Simulation summary

r2SCAN on r2SCAN+rVV10 geometries gives a Br atom (in Br3Sn; bonded to Sn, and to Zn of the surface; one of 2 alike) of the adsorbed product of the step O-H* + SnBr4 → O-SnBr3* + HBr on hydroxylated (0001) surface of wurtzite ZnO with 5.6 bridging OH groups per nm² (coverage 0.92 per nm²) (remark: the slab has an unscreened polarization field; the product may have lower forms) a Bader charge of Br (ground state) of -0.60 e, a Bader charge of Br (with the core hole, counting its charge) of 0.05 e, an adsorbate's gain of Bader electrons with the core hole (which overstates the charge transfer) of 0.26 and a range of the initial-state Br 3d5/2 shifts over the like atoms (highest less lowest) of 0.17 eV.